r²SCAN gives the O_{S}-F_{S} associate in 2H-MoS2 (P63/mmc) (2H structure, lattice parameters fixed at measured values, net charge -1) an avg. Bader charge (2 Mo sites, 1.7 Å from defect center) of 1.45 e, an atoms-in-molecules (AIM) charge of one molybdenum atom 2.1 Å from the defect's center of 1.34 e, an avg. Bader charge (2 S sites, 3.3 Å from defect center) of -0.62 e, an avg. Bader charge (2 S sites, 3.4 Å from defect center) of -0.65 e, an avg. Bader charge (4 S sites, 3.5 Å from defect center) of -0.65 e and an avg. Bader charge (2 S sites, 3.6 Å from defect center) of -0.65 e. r2SCAN on r2SCAN+rVV10 geometries predicts that a surface Mo atom (bonded to 10 Mo, and to F of the adsorbate; level with the adsorbate-free surface's top heavy atom; one of 2 alike) beside intact adsorbed CF3 on clean Mo(110) surface (coverage 0.89 × 10¹⁴ cm⁻²) has a Mo Bader charge (ground state) of 0.15 e and a Bader charge on Mo in the core-hole state, including the charge of the hole of -0.28 e.